Calculated properties

gaseous H2NCH2CH2NH2 (name: ethylenediamine) was studied in G0W0@ωB97X-D3(BJ)//ωB97X-D3(BJ) (remark: not checked against measurements), where its BE of occupied level 10 (levels counted from the highest, degeneracies grouped) equals 23.1 eV, its BE of occupied level 11 (levels counted from the highest, degeneracies grouped) equals 27.2 eV and its BE of occupied level 12 (levels counted from the highest, degeneracies grouped) equals 28.2 eV.